DFT results

We ran r2SCAN shifted to the HSE06 gap on Sr2Cu(BO3)2 (space group P21/c) and found that its refractive index at 589 nm at 27° to the c axis is 1.72, its principal refractive index at 589 nm (54° from a) is 1.74 and its refractive index n_b at 589 nm is 1.80.
We ran r2SCAN+rVV10 shifted to the HSE06 gap on Bi2CrNa3Se6 (space group #12) and found that its refractive index at 589 nm normal to the ab plane is 3.11, its refractive index n_b at 589 nm is 3.68 and its RI at 589 nm (along a) is 3.71.
When In2S3 (space group #70) is calculated with r2SCAN shifted to the HSE06 gap, the RI at 589 nm (along a) is 3.04, the refractive index n_b at 589 nm is 2.92 and the refractive index at 589 nm for light polarized along c is 2.94. Experimentally, In2S3 (γ, P-3m1) has a refractive index of 3.06 (300 K, As-doped).
When ordered W0.75Mo0.25SeS (space group #187) is calculated with r2SCAN shifted to the HSE06 gap+SOC, the n_o(589 nm) is 4.63 and the refractive index at 589 nm for light polarized along c is 3.28.